First-principles data

Calculations on BaMo2O2(P2O7)2 (space group P21/c) with r²SCAN+U yield a K<sub>0</sub> of 69 GPa.